Calculations on SnGeO3 (C2/m, #12) (biaxially strained by -1.5% in the (001) plane) with rev-vdW-DF2 yield a mean atomic volume of 13.6 Å3/atom.

With DFT-LDA, we obtain for ordered Ta0.5Nb0.5O2 (Pmn2_1, #31) an average DOS within approximately ±0.4 eV of the Fermi level of 0.415 states/eV per atom.

With vdW-DF-cx, we obtain for ordered BaZr0.5Hf0.5O3 (Fm-3m, #225) (remark: doubtful: it includes the strain energy of another functional's geometry) an E_form of -3.73 eV per atom.

With EAM (force field), we obtain for ordered W0.375Mo0.625 (Cmm2, #35) (+2.4% strain applied along the [100] axis) a total energy per atom referenced to zero strain of 10.29 meV atom⁻¹ and a stress along the uniaxial loading direction (positive for tension) of 8.561 GPa.

Calculations on InGa2PAs2 (I-4m2, #119) with DFT (PBEsol) yield an a of 4.037 angstrom, a lattice parameter c of 17.29 angstrom, a calculated density of 5.126 g/cm3 and an average distance from each atom to its closest neighbor of 2.451 angstrom.

Calculations on Nb4AlC3 (P63/mmc) (at 2 GPa) with DFT (PBEsol) yield a change in cell volume of -0.851 %.

Calculations on In6P4SbAs (Cm, #8) with PET-OMAD-S+D3(BJ) (machine-learned potential) (remark: without LO-TO splitting) yield a maximum zone-center phonon frequency (no LO-TO splitting) of 339 1/cm.

Calculations on zirconium silicon sulfide (ZrSiS) (P4/nmm, #129) (biaxially strained by +0.5% in the (001) plane) with DFT-LDA yield a lowest zone-center optical phonon frequency (negative if imaginary) of 134.4 1/cm.

With DFT (PBE), we obtain for HfSnO4 (P-3m1, #164) a mean atomic volume of 30.0 Å3/atom.

Calculations on ordered NiSi0.25Ge0.75 (Pmn2_1, #31) with PET-OMat-S (machine-learned potential) yield a shear modulus (VRH average) of 54.36 GPa, a Hill Young's modulus EH of 144.3 GPa, a Hill-averaged Poisson ratio of 0.328, a longitudinal sound speed in the polycrystalline material of 5.311 km/s, a polycrystalline transverse sound velocity of 2.688 km/s and a Debye temperature ΘD from the average sound velocity of 379.0 K.

When unstrained BaTiO3 (tetragonal, P4mm) is measured, the band gap is 3.3 eV. With GW (G0W0 from LDA), we obtain for rhombohedral barium titanate (+1.6% strain applied along the [0001] axis) a calculated VBM–CBM gap of 4.15 eV.

Calculations on YScTi2O7 (C2, #5) (+2% strain applied along the [100] axis) with SevenNet-l3i5 (machine-learned potential) yield a total energy per atom referenced to zero strain of 1.926 meV atom⁻¹ and a stress along the uniaxial loading direction (positive for tension) of 2.135 GPa.